[r2SCAN with spin–orbit coupling] monoclinic Co2 Sb1 Te3 (Pm): orbital moment μ_L of Sb for b-axis magnetisation = -0.001 μ_B, μ_orb of Sb (spins ∥ [1 0 0.85]) = 0.006 μ_B